Calculated properties

Formula  Symmetry  Theory  Result
La2N  No. 164  r²SCAN+rVV10  unsigned quadrupole coupling constant (QCC) of N 0.125 MHz; highest pure quadrupole resonance frequency of nitrogen 0.123 MHz
ZrTi2Cu  No. 71  DFT (r2SCAN)  density of states at the Fermi level 0.92 per eV per atom; bare linear specific-heat coefficient γ_b 8.68 mJ/(mol K²)